Computed values

According to HSE06, wurtzite Zn0.67Mg0.33O with Sr on 16.7% of the cation sites (stress-free, one quasi-random Zn24Mg16Sr8O48 cell) (remark: not checked against measurements) has an ε_⊥^S (static, E ⊥ c) of 7.79 and an ε_zz (static, z ∥ c) at constant strain of 8.97. At the r²SCAN+rVV10 level, polar orthorhombic (Pca21) Hf0.5Zr0.5O2 with Gd on 12.5% of the cation sites and F on 6.25% of the anion sites (stress-free, one quasi-random Hf14Zr14Gd4O60F4 cell) (remark: not checked against measurements) shows a one third of the trace of the optical dielectric tensor of 4.69. According to r²SCAN, an In atom (bonded to 6 O; 3.66 Å from the defect) at an O vacancy holding two H (charge 0; as two H on metals; the missing O was bonded to 3 In and 1 Ga; nearest metals In at 1.9 Å, In at 2.1 Å, Ga at 2.4 Å, In at 2.5 Å and In at 3.9 Å) in amorphous oxide of In and Ga in the atomic ratio 1:1 (remark: not checked against measurements; a learned potential made the glass; with the core hole its sign may differ) has an initial-state ΔBE(In 1s) vs. the In mean in the defect-free film of -0.07 eV and an initial-state chemical shift of the In 1s XPS binding energy from the same atom's defect-free value of -0.05 eV. At the PBEsol level, Zn→Al substitution (Zn in place of Al) at the Σ3 (112)[1-10] symmetric tilt GB in CsCl-structure RhAl (areal solute density 1/0.87 nm⁻²) (remark: not checked against measurements) shows a minimum segregation energy over all sites, relative to a substitutional site in bulk RhAl (negative if bound) of -0.02 eV. According to TASK on r²SCAN+rVV10 geometries, 2H-phase WSe2 (P63/mmc) with 2% Re-for-W substitution (dopant concentration 3.2×10²⁰ cm⁻³) (bulk, neutral dopants in a periodic supercell, pristine r2SCAN+rVV10 lattice constants, C2v site symmetry, SOC neglected) (remark: not checked against measurements; another form is close in energy, and other methods may prefer it; one dopant per cell can't show mixed charge states) has a number of free carriers each dopant contributes to the host bands of 0.00. At the r²SCAN+rVV10 level, a 3-atom Pd cluster on monolayer 1T-SnS2 (lowest form found, unreacted with the surface) (remark: this method missed its lab check; rests on an intact structure that is metastable against reacting with the surface) shows a binding energy per atom relative to isolated adatoms (positive = bound) of -0.30 eV, an E_detach (one atom to an isolated adatom) of -0.27 eV and an E_bind per atom, free-atom reference (positive = stable) of 3.29 eV. According to r²SCAN ΔSCF on r²SCAN+rVV10 geometries, an F atom (bonded to B) of intact adsorbed BF3 on β-Si3N4(0001) surface with 6.0 OH and 6.0 NH groups per nm² (areal coverage of 0.67 per square nanometer) (remark: not checked against measurements; the surface is metastable, as it has a lower form; a bond of the surface opens) has a F 1s binding energy minus that of F bonded to B in gaseous BF3 of -4.03 eV, an initial-state contribution to the F 1s core-level shift relative to F bonded to B in gas-phase BF3 of -2.66 eV and a F 1s BE shift due to final-state effects, referenced to F bound to B in BF3 vapor of -1.37 eV. According to PBEsol, bismuth cluster (n = 5) on a bare MgO(100) substrate (adsorption only, no surface reaction) (remark: the same calculation in r2SCAN+rVV10 missed its lab check; the flat form isn't level) has a relative energy of the upright or heaped isomer with respect to the flat-lying isomer of -0.76 eV. According to r²SCAN with semicore states, an O atom (bonded to 3 In at 2.09 to 2.19 Å) (the higher in coupling of 2 such) in amorphous oxide of In and Zn in the atomic ratio 5:1 (non-defective cell, melt-quench realization 7) (remark: such values missed their lab check; a learned potential made the glass) has a NQCC C_Q for ¹⁷O of 3.70 MHz. According to r²SCAN with a full core hole, an O atom (neighbours Zn at 2.01 Å (which has 4 O), Zn at 2.03 Å (4 O), In at 2.04 Å (5 O), In at 2.18 Å (6 O)) in amorphous In-Ga-Zn oxide (In:Ga:Zn = 5:1:6) (defect-free, quenched sample 7, 1 eV broadening, energy scale calibrated to ZnO's measured peak) (remark: not checked against measurements; a learned potential made the glass) has a cross section at the 1st of 3 maxima in the O K-edge NEXAFS spectrum of 0.99 Mb, a X-ray absorption cross-section σ at the 2nd of 3 O K-edge peaks of 0.68 Mb and an O K-edge absorption cross section at the 3rd of 3 peaks of 0.48 Mb. According to r²SCAN+rVV10//rev-vdW-DF2, CO2 adsorbed on Al-terminated Ni2Al3(10-11) (remark: the same calculation in rev-vdW-DF2 missed its lab check on binding energies) has an adsorption free energy in the harmonic approximation at 200 °C and 10 Pa of -0.86 eV, an adsorption free energy in the harmonic approximation at 300 °C and 10 Pa of -0.60 eV and an adsorption free energy in the harmonic approximation at 400 °C and 10 Pa of -0.35 eV. According to HISS, a V_As defect in the vicinity of the interface between HfO2 and the In-terminated (001) surface of InAs (depth 1.9 Å into InAs from interface 1 (top cation-terminated InAs(001)/HfO2 interface), bonded to 4 In) (remark: one site in one model; one charge is only metastable; not converged with the cell's size; the same calculation in HSE06 missed its lab check) has a Fermi level position above the InAs VBM where the stable charge state changes between +1 and 0 of 0.96 eV. At the rev-vdW-DF2 level, an ordered monolayer of the carboxylic acid C12H24O2 (R-COOH → RCOO* + H*, R = undecyl, H* on a surface anion) on bare wurtzite ZnO(10-10) (2.98 molecules per nm², 1 per cell) (remark: this kind of calculation missed its lab check) shows a monolayer thickness d between the uppermost atoms of the uncoated substrate and of the molecules, neglecting H of 10.0 Å. According to RPBE//rev-vdW-DF2, the step ZnI(ad) + H(ad) → HI(ad) + Zn(ad) on the Cu (111) facet (remark: this method puts whole depositions too far uphill; an adsorbate has partly split) has a reaction energy with each species adsorbed separately of 1.39 eV. At the PBE0-D3(BJ)//ωB97X-D3(BJ) level, the encounter complex of TiI4 and GeH2 preceding the gas-phase insertion that yields Ti(GeH2I)I3 (singlet state) (remark: not checked against measurements) shows an enthalpy relative to the separated reactants at 298 K of -102.1 kJ mol⁻¹. At the ωB97X-D3(BJ) level, the product complex of the gas-phase protolysis Al(CH3CH(CH3)O)(CH3)2 + CH3C(O)OH → Al(CH3C(O)O)(CH3)2 + CH3CH(CH3)OH (singlet state) shows an entropy with respect to the infinitely separated reactants (298 K, 1 bar) of -200.7 J/(mol K) and a Hirshfeld charge of the first reactant fragment of 0.08 e. At the harmonic transition-state theory on RPBE//rev-vdW-DF2 level, the surface step Co(CH2CHCH2)(CO)3(ads) → Co(CH2CHCH2)(CO)2(ads) + CO(ads) on Co/Si-terminated CoSi(100) with a preadsorbed I coverage of 5.1 nm⁻² (A = 1.56 nm²) (remark: may be too fast, as any rise to the separated fragments isn't counted; the reactant is unbound in this method, so this means little) shows a 200 °C forward rate constant, log10(k/s⁻¹) of -27.9, a 300 °C forward rate constant, log10(k/s⁻¹) of -21.2 and a 400 °C forward rate constant, log10(k/s⁻¹) of -16.5. At the binary-encounter-Bethe (BEB) theory on Hartree-Fock orbitals with an ωB97M-V threshold level, gaseous Fe(C6H6)(C4H6) (name: (benzene)(butadiene)iron) (remark: not checked against measurements; its ionization threshold is unsure) shows an electron collisional ionisation rate coefficient in a Maxwellian plasma with kT_e = 2 eV of 2.6e-15 m³/s, an electron collisional ionisation rate coefficient in a Maxwellian plasma with kT_e = 3 eV of 1.2e-14 m³/s, an electron collisional ionisation rate coefficient in a Maxwellian plasma with kT_e = 5 eV of 5e-14 m³/s and an electron collisional ionisation rate coefficient in a Maxwellian plasma with kT_e = 10 eV of 2.1e-13 m³/s. At the PBEsol level, Pt hopping between interstitial positions in theta-Al2O3 (path: the lowest for long-range travel along one line, charge +2) (remark: a rival form or path lies close; not checked against measurements) shows an activation volume for migration (positive when the barrier increases with pressure) of -2.2 Å3, a rate of change of the diffusion barrier with equibiaxial tensile strain in the (001) plane of 106 meV/% and a strain sensitivity of the diffusion (migration) barrier, ∂E_m/∂ε, uniaxial stress along [100], tension positive of -118 meV/%. According to r²SCAN, a Si dangling bond with three N back-bonds plus an added S atom near the interface between Si3N4 and the polar faces of GaN (Si3N4/GaN interface #2 (N-polar, (000-1)), 1.0 Å on the amorphous Si3N4 side) (remark: one site in one model; the site was built around H, so may be tight; a lower structure may be missing; the passivant also bonds to other atoms; its rebonding leaves an atom further out short of a bond; not checked against measurements) has an energy required to remove the S atom to a free neutral atom at fixed defect charge +1 of 2.59 eV, an energy gain upon attaching an isolated sulfur atom with the electron chemical potential at the VBM of GaN of 2.59 eV and an energy released on binding a free S atom with the Fermi level in the middle of the GaN band gap of 2.59 eV. According to r²SCAN on r²SCAN+rVV10 geometries, a Si atom (in C6H16NSi; bonded to 2 H and N, and to Cl of the surface) of reacted SiH3(NiPr2) (split into C6H16ClNSi (with Cl from the slab, with no bond to the surface) and H (on Ge)) on (100)-oriented Si0.5Ge0.5 in the 2×1 dimer reconstruction with one chemisorbed Cl at every dimer atom (areal coverage of 0.82 per square nanometer) (remark: one random arrangement of the alloy; other products may be lower) has a net Bader charge of the silicon atom in the ground state of 2.79 e, a q_Bader(Si) with the core hole (hole charge included) of 2.20 e and a Bader electrons gained by the adsorbate upon core-hole creation (overestimates the charge transfer) of 0.40. At the r²SCAN on HSE06 geometries level, Ti on Hf's site in HfO2 in Pca21 (charge -2, spin 1, about C1 symmetry, nucleus: Hf with 7 O at 2.06 to 2.22 Å, 3.45 Å from the atom with the most spin) (remark: the electron may be partly the host's own) shows a N↑ − N↓ in the atom's Voronoi cell of 0.013 electrons. At the r²SCAN level, an O atom (bonded to 3 In and 1 Zn; 3.91 Å from the defect) at interstitial H (charge -1; as H on metal; nearest metals Zn at 1.6 Å, In at 1.9 Å, In at 3.1 Å, In at 3.3 Å and Zn at 3.5 Å) in amorphous In-Ga-Zn-O (In:Ga:Zn = 2:1:3) (remark: not checked against measurements; a learned potential made the glass; usually not the lowest form at this charge; without the cell's charged background, about 0.2 eV higher per unit of positive charge; with the core hole its sign may differ) shows an initial-state ΔBE(O 1s) vs. the O mean in the defect-free film of 0.10 eV and an initial-state chemical shift of the O 1s XPS binding energy from the same atom's defect-free value of 0.06 eV. At the r²SCAN+rVV10 level, the short-circuited Ru(0001)/Pca2_1-HfO2(111)/Ru(0001) heterostructure (6 cation planes thick, hcp Ru strained to fit the film, abrupt single-domain model, polarization counted from cubic fluorite, with 1/2 O added and 1/2 H added for each outermost cation at its top interface, polarized away from the top interface, at the interface that the polarization points toward) (remark: not checked against measurements) shows a film–electrode spacing, measured from the outermost cations to the first electrode plane of 2.82 Å, an electrode rumpling (first atomic layer) of 0.16 Å, a net charge of the nearer electrode half by Bader partitioning, normalised to interface area of -0.67 e/nm², an average atoms-in-molecules (AIM) charge q(O) of the film's outermost oxygen of -1.27 e and a signed distance from the film's outermost cation plane to its outermost oxygen atom (outward positive) of 0.80 Å. At the DD-PBE0 on HSE06 geometries level, Mo on Ti's site in tetragonal SrTiO3 in I4/mcm (charge -1, spin 3/2, about C4h symmetry) (remark: some of the distortion may be the host's own) shows a net spin magnetization summed over all Mo sites of 1.76 electrons, a net spin magnetization summed over all O sites of 0.36 electrons, a net spin magnetization summed over all Sr sites of 0.04 electrons and a net spin magnetization summed over all Ti sites of 0.84 electrons. At the r²SCAN level, a H–O defect pair (H_i–O_i) in bixbyite In2O3 (net spin moment: 0 μB for charge +1, 1 μB for charge 0, metastable defect configuration for charge +1) (remark: one charge is never the lowest (negative U)) shows a total mass-weighted distortion ΔQ (+1/0) of 6.73 amu^½ Å and a largest single-atom relaxation between charge states +1 and 0 of 1.07 Å. At the r²SCAN level, cation-codoped polar orthorhombic HfO2 containing Si (6.25% of cation sites) and Sn (6.25% of cation sites) (unstressed, one Hf28Si2Sn2O64 SQS, uniform polarization inversion, SA-type oxygen displacement across the cation planes, Pbcm structure on the path) (remark: not checked against measurements; the polar phase is strongly distorted) shows a polarization switching barrier of 194.6 meV per formula unit, a ΔE between final and initial polarization states, E_final − E_initial, with dopants kept on their original sites of 5.9 meV per formula unit and a half the switched polarization along c of 93.8 μC/cm2. According to r²SCAN+rVV10, the etch step *Zr + *OH + HF(g) + HF(g) → *Zr-F + HF(g) + H2O(g) (HF turning OH into H2O, with a second HF as the proton's relay) on hydroxylated monoclinic ZrO2 (-111) surface with terminal OH, bridging OH and H2O at 2.3, 2.3 and 2.3 nm⁻² (in-plane cell area of 1.33 nm²) has a ΔZPE for co-adsorption of both molecules prior to reaction of 0.12 eV and a zero-point contribution to ΔE_rxn from separated reactants to separated products of 0.01 eV. According to r²SCAN, aluminum vacancy near the interface of (0001)-oriented Al0.25Ga0.75N with Al2O3 (6.0 Å into Al0.25Ga0.75N from interface 1, Ga-face Al0.25Ga0.75N (0001) / Al2O3, 4-fold N coordination) (remark: one site in one model; the same calculation in HSE06 missed its lab check) has a Fermi level position above the Al0.25Ga0.75N VBM where the stable charge state changes between 0 and -1 of 1.12 eV, a Fermi level position above the Al0.25Ga0.75N VBM where the stable charge state changes between -1 and -2 of 1.56 eV and a Fermi level position above the Al0.25Ga0.75N VBM where the stable charge state changes between -2 and -3 of 1.99 eV. At the r²SCAN+rVV10 level, a single W adatom on two layers of pseudomorphic Pt on Ru(0001) (remark: this method missed its lab check on metal adatoms; the adatom is metastable, as it's lower once it enters or rearranges the surface; the added element's arrangement is assumed) shows an adatom binding energy relative to the free atom (negative = bound) of -5.674 eV. At the HSE06 on r²SCAN geometries level, AlSb (F-43m) with Be on 3.12% of the Al sites (5.4×10²⁰ cm⁻³) (periodic array of neutral dopants, at the undoped r2SCAN+rVV10 lattice, no spin-orbit coupling) (remark: this method missed its lab check) shows an optical effective mass of holes m*_opt of 0.411 m_e and an ω_p (unscreened) of 1.34 eV. According to HSE06, a vacancy on the Ga site near the interface of HfO2 and GaN (0001) (d = 1.6 Å from interface 2 into GaN, (000-1) N-face of GaN abutting HfO2, NN: 4 N) (remark: one site in one model; includes a wider rearrangement of the stack; not converged with the cell's size; this method missed its lab check) has a U_eff = E(q+1) + E(q−1) − 2E(q) at q = +2 of 0.53 eV, a U_eff = E(q+1) + E(q−1) − 2E(q) at q = +1 of 0.46 eV, a U_eff = E(q+1) + E(q−1) − 2E(q) at q = 0 of 0.47 eV, a U_eff = E(q+1) + E(q−1) − 2E(q) at q = -1 of 1.06 eV and a U_eff = E(q+1) + E(q−1) − 2E(q) at q = -2 of -1.88 eV.